Simulation summary

crystal & space group & case & theory & remark & energy of formation [eV] \\
\hline
HfNbRh6 & P4/mmm & neutral Hf-on-Nb antisite, 32-atom cell, from the pure elements & DFT (PBEsol) & - & -0.7 \\
WSTe & P$\bar{6}$m2, no. 187 & neutral interstitial H atom (H$_\text{i}$), vs. pure elements, 24 atoms/cell & SevenNet-0+D3(BJ) (machine-learned potential) & - & 0.5 \\
Ca$_3$LaSn$_{12}$ & P4/mmm, no. 123 & neutral Sn vacancy (V$_\text{Sn}$) (site 1 of 5), vs. pure elements, 32 atoms/cell & r2SCAN meta-GGA & - & 0.6 \\
Ag2CuInS4 & I-4 & neutral Ag vacancy (site 2 of 2), 32-atom cell, from the pure elements & DFT (PBEsol) & - & 1.5 \\
MoVS$_3$Se & P3m1, no. 156 & neutral Mo vacancy (Vac$_\text{Mo}$) (next to 6 S), vs. pure elements, 36 atoms/cell & rVV10 & - & 5.5 \\
Ca$_2$Ni$_2$Zn & Immm, no. 71 & neutral Ni vacancy (V$_\text{Ni}$), vs. pure elements, 40 atoms/cell & rev-vdW-DF2 & doubtful: it includes the strain energy of another functional's geometry & 0.9 \\
Mo$_3$RuFe$_8$ & P3m1, no. 156 & neutral Fe vacancy (V$_\text{Fe}$) (site 2 of 4), vs. pure elements, 36 atoms/cell & r2SCAN meta-GGA & doubtful & 0.8 \\
Sc4BiTe2Se & P2/m & neutral Te vacancy (site 1 of 2), 32-atom cell, from the pure elements & PET-OMat-S (machine-learned potential) & - & 3.3 \\
Ga$_2$Al$_3$N$_4$P & R3m, no. 160 & neutral Al vacancy (V$_\text{Al}$) (site 2 of 3), vs. pure elements, 30 atoms/cell & DFT-LDA & doubtful: it includes the strain energy of another functional's geometry & 0.6 \\
TaW$_5$Mo$_2$ & Pbam, no. 55 & neutral W vacancy (V$_\text{W}$) (site 1 of 3), vs. pure elements, 32 atoms/cell & r2SCAN+D3(BJ)-ATM & doubtful & 4.3 \\
Ca$_2$TiPt$_3$Si$_4$ & P$\bar{4}$m2, no. 115 & neutral Si vacancy (V$_\text{Si}$) (site 2 of 3), vs. pure elements, 40 atoms/cell & DFT (PBEsol) & - & 1.6 \\
V$_3$GaC$_2$ & P6$_3$/mmc, no. 194 & neutral Ga vacancy (Vac$_\text{Ga}$), vs. pure elements, 48 atoms/cell & optB86b-vdW & doubtful: it includes the strain energy of another functional's geometry & 2.4 \\
LaPtSbO$_6$ & P312, no. 149 & neutral Sb self-interstitial (Sb$_\text{i}$), vs. pure elements, 54 atoms/cell & vdW-DF & doubtful: it includes the strain energy of another functional's geometry & 4.4 \\
CsMnCl3 & Pm-3m & neutral Cs vacancy, 40-atom cell, from the pure elements & DFT-LDA & doubtful: it includes the strain energy of another functional's geometry & 4.7 \\
ordered HgS$_{0.5}$Se$_{0.25}$Te$_{0.25}$ & I$\bar{4}$2m, no. 121 & neutral Te vacancy (V$_\text{Te}$), vs. pure elements, 32 atoms/cell & HSE06 hybrid DFT & doubtful: it includes the strain energy of another functional's geometry & 1.4 \\
Zr$_5$Si$_3$N & P$\bar{3}$1m, no. 162 & neutral Zr vacancy (V$_\text{Zr}$) (17-fold site), vs. pure elements, 54 atoms/cell & r2SCAN+SOC & doubtful: it includes the strain energy of another functional's geometry & 4.5 \\
Pd$_3$Se$_4$ & R$\bar{3}$m, no. 166 & neutral Se vacancy (V$_\text{Se}$) (site 2 of 2), Pd-rich environment, 28 atoms per supercell & rMS-RPBEl & doubtful: it includes the strain energy of another functional's geometry & 0.4 \\
Al₂BiFeO₆ & R3, No. 146 & neutral O vacancy defect (VO) (3-fold site), 40-atom cell, from the pure elements & HSE06 hybrid DFT & not the ground state; doubtful: it includes the strain energy of another functional's geometry & 3.4 \\
Ti$_6$InBi & Pm$\bar{3}$, no. 200 & neutral antisite Bi on the Ti sublattice (Bi$_\text{Ti}$), vs. pure elements, 32 atoms/cell & HSE06 hybrid DFT & doubtful: it includes the strain energy of another functional's geometry & 0.1 \\
Ag$_2$Zn$_3$Al$_2$ & C2/m, no. 12 & neutral Zn vacancy (V$_\text{Zn}$) (next to 4 Ag, 3 Al and 5 Zn), vs. pure elements, 28 atoms/cell & r2SCAN+D4+SOC & doubtful: it includes the strain energy of another functional's geometry & 0.5 \\
MgSc$_2$Sn$_2$ & P4/mbm, no. 127 & neutral Mg vacancy (V$_\text{Mg}$), vs. pure elements, 30 atoms/cell & HSE06 hybrid DFT & doubtful: it includes the strain energy of another functional's geometry & 1.4 \\
ordered CsMg$_{0.5}$Cd$_{0.5}$Bi & P$\bar{4}$m2, no. 115 & neutral Cs vacancy (V$_\text{Cs}$), vs. pure elements, 24 atoms/cell & HSE06 hybrid DFT & doubtful: it includes the strain energy of another functional's geometry & 1.6 \\
In$_2$GeSTe$_2$ & P3m1, no. 156 & neutral In vacancy (V$_\text{In}$) (next to 3 S and 3 Te), vs. pure elements, 24 atoms/cell & HSE06 hybrid DFT & doubtful: it includes the strain energy of another functional's geometry & 0.2 \\
SrAuSi & P3m1, no. 156 & neutral Si vacancy (V$_\text{Si}$), vs. pure elements, 54 atoms/cell & r2SCAN+D4+SOC & doubtful: it includes the strain energy of another functional's geometry & 1.2 \\